Computed values

Br4 C2 S2 (space group P2$_{1}$/c); r2SCAN+D3(BJ); calculated direct gap E$_{g}$,dir 2.638 eV